rev-vdW-DF2 gives the surface step RuH* + H* → Ru* + H₂* on the Ru(0001) surface (remark: this method missed its lab check) an activation barrier from the separately adsorbed reactants of 0.60 eV.